formula & system & theory & remark & O 1s binding energy shift without final-state effects, relative to the O average in the defect-free film [eV] & initial-state ΔBE(O 1s) vs. the same atom without the defect [eV] \\
\hline
low-density amorphous structure of InGaZnO₄ at 4.75 grams per cubic centimetre & O atom (bonded to 1 In and 3 Zn; 3.92 Å from the defect) at interstitial H (charge -1; as H on metal; nearest metals Zn at 1.6 Å, In at 2.1 Å, Zn at 2.1 Å, Ga at 3.0 Å and In at 3.2 Å) & r2SCAN meta-GGA & not checked against measurements; a learned potential made the glass; usually not the lowest form at this charge; without the cell's charged background, about 0.2 eV higher per unit of positive charge; with the core hole its sign may differ & -0.23 & 0.01 \\